Calculated properties

Crystal; Space group; Functional; Result
orthorhombic CaSbO2Cl; Cmcm, #63; r²SCAN; "Vzz at the Ca nucleus 1.54 ×10²¹ V/m²; EFG asymmetry (Ca) 0.17; magnitude of CQ(Ca) 1.52 MHz; max. NQR freq. (Ca) 0.324 MHz; Vzz at the Sb nucleus -30.2 ×10²¹ V/m²; EFG asymmetry (Sb) 0.17"
Sc3MgHf; P21/m; r²SCAN; "Sc 3d electron count per atom (filled states) 1.9; mean energy of the filled scandium 3d states measured from the Fermi level -0.93 eV; Hf 5d electron count per atom (filled states) 3.3; mean energy of the filled hafnium 5d states measured from the Fermi level -1.11 eV"
monoclinic NiV2Se4; C2/m, #12; r²SCAN; bulk elastic modulus 74 GPa
orthorhombic LaMg10Ag2; Fmmm, #69; r²SCAN; DOS at the Fermi level 0.49 per eV per atom